Simulation summary

Task: estimate the r²SCAN+rVV10 result for Bi4Se3(0001) deposited on Mg3P2O8(011) (remark: this method failed a lab check: work of separation).
Answer: work of separation 0.214 J m-2

Task: estimate the r²SCAN+rVV10 result for Ag3AsS4(010) deposited on Cs2HgO2(101).
Answer: work of separation 0.221 J m-2, closest atomic contact across the interface 3.47 Å and dipole-induced potential shift at the interface 1.44 eV